Simulation summary

triclinic Ga6P3Sb2As [P1, no. 1], neutral V_Sb center, 48-atom cell, from the pure elements by r2SCAN (remark: doubtful) -> defect formation energy 2.58 eV